According to r²SCAN+rVV10, tricarbonyl(trimethylenemethane)ruthenium adsorbed on a full inhibitor layer of butylsilane (bound by SiH3(nBu) → SiC4H11* + ½ H2; 5.6 per nm²) on bare TiN(100) (1.78 nm² cell) (remark: its electronic state is in doubt) has a shortest distance from the molecule's O to an inhibitor's H of 2.54 Å, a height of the precursor's Ru above the undisturbed layer's top heavy atom of 3.9 Å and a net Bader charge of the adsorbed molecule of -0.02 e.
At the r²SCAN+rVV10 level, tricarbonyl(trimethylenemethane)ruthenium adsorbed on a full inhibitor layer of aniline (bound by aniline → C6H6N* + ½ H2; 3.0 per nm²) on bare Rh(111) surface (0.99 nm² cell) (remark: r2SCAN+rVV10's magnetism here may be an artefact) shows a shortest distance from the molecule's O to an inhibitor's H of 2.46 Å, a height of the precursor's Ru above the undisturbed layer's top heavy atom of 0.6 Å and a net Bader charge of the adsorbed molecule of -0.03 e.
At the r²SCAN+rVV10 level, bis(acetylacetonato)dicarbonylruthenium adsorbed on a full inhibitor layer of aniline (bound by aniline → C6H6N* + ½ H2; 5.4 per nm²), less one molecule per cell, on bare Cu(111) surface (1.48 nm² cell) shows a shortest distance from the molecule's O to an inhibitor's H of 2.40 Å, a height of the precursor's Ru above the undisturbed layer's top heavy atom of 4.2 Å and a net Bader charge of the adsorbed molecule of -0.02 e.